## gas-phase reaction Ta(CH₃)₃Cl₂ + HI → Ta(CH₃)₃ClI + HCl
ωB97X-D3(BJ) results
Ta-I bond length in the first product (bond formed by the reaction): 2.67 Å
Ta-I Mayer BO (bond formed, product 1): 1.14
partial atomic charge (Hirshfeld) on Ta in product 1: 0.65 e
H–Cl internuclear separation for the new bond in the second-listed product: 1.28 Å
BO_Mayer(H–Cl) of the new bond in product 2: 0.99